Simulation summary

* CoNi4Si10 (Immm), neutral Si vacancy (next to 4 Ni), 30-atom cell: r²SCAN electronic DOS in a window of about ±0.4 eV centered on the Fermi energy 0.213 states/eV per atom